Simulation summary

## bare Cu(100), ordered monolayer of the phosphonic acid C8H19O3P (R-PO(OH)2 → RPO3H* + ½ H2, R = octyl), 4.51 molecules per nm², 2 per cell
r2SCAN+rVV10 on rev-vdW-DF2 geometries results
remark: not checked against measurements
monolayer formation energy per molecule from the uncoated substrate and the vapor (negative values favorable): -2.67 eV
bare-surface work function Φ0: 4.65 eV